Crystal; Case; Method; Wiberg bond order from Ag to the ligand's ring N
aqueous [Ag(C3H4N2)2]⁺; "linear, singlet, ligand bound by 2 ring N, protonated at ring N ×2; ligand, in any protonation state: pyrazole"; ωB97M-V/SMD//B3LYP-D4 with no outer waters; 0.29